First-principles data

r2SCAN meta-GGA gives Y5Cu4Ga (space group P4/mmm) a density of states within about 0.2 eV of the Fermi level of 0.573 states/eV per atom.
r2SCAN+rVV10 predicts that Sc2TaCo (space group Imm2) (ε_biax = +2% in the (010) plane, all other strains zero) has a density of states within about 0.2 eV of the Fermi level of 0.714 states/eV per atom, a mean Fermi velocity of 3.067 10⁵ m/s, an energy relative to the unstrained cell of 11.38 meV/atom and a mean in-plane stress, positive in tension of 4.952 GPa.
SG4 gives YLuAu2In4 (space group Amm2) a density of states within about 0.2 eV of the Fermi level of 0.414 states/eV per atom.
MS-B86bl predicts that Zn2Fe3Ge (space group R-3m) (FM configuration) has a density of states within about 0.2 eV of the Fermi level of 0.652 states/eV per atom, a spin polarisation near the Fermi level of -52.30 % and a largest spin moment on one atom of 2.125 μB.
WC gives RbCu4Bi3 (space group P4/mmm) (remark: doubtful) a density of states within about 0.2 eV of the Fermi level of 0.292 states/eV per atom.
r2SCAN meta-GGA predicts that Ca2IrRhZn4 (space group Amm2) has a density of states within about 0.2 eV of the Fermi level of 0.390 states/eV per atom.
MN15-L gives Co7In (space group Fm-3m) (at 7.5 GPa) a density of states within about 0.2 eV of the Fermi level of 1.263 states/eV per atom, a spin polarisation near the Fermi level of -79.34 % and a largest spin moment on one atom of 1.968 μB.
r2SCAN meta-GGA gives Rh3Ga (space group Fm-3m) a density of states within about 0.2 eV of the Fermi level of 0.822 states/eV per atom, a mean Fermi velocity of 1.860 10⁵ m/s, a spin polarisation near the Fermi level of -36.78 % and a largest spin moment on one atom of 0.850 μB.
HSE06 hybrid DFT predicts that BaLa2Ir (space group R-3m) (under biaxial strain of +1% in the (0001) plane) has a density of states within about 0.2 eV of the Fermi level of 0.761 states/eV per atom, an energy relative to the unstrained cell of 1.619 meV/atom and a mean in-plane stress, positive in tension of 0.631 GPa.
DFT-LDA gives Ni2CuTe6 (space group C2/m) a density of states within about 0.2 eV of the Fermi level of 0.581 states/eV per atom.
r2SCAN meta-GGA predicts that Sr2Pd4As3 (space group I-4m2) (at 2 GPa) has a density of states within about 0.2 eV of the Fermi level of 0.403 states/eV per atom.
r2SCAN+rVV10 predicts that Ni5Cu3 (space group Cmmm) has a density of states within about 0.2 eV of the Fermi level of 0.854 states/eV per atom, a spin polarisation near the Fermi level of -63.58 % and a largest spin moment on one atom of 0.698 μB.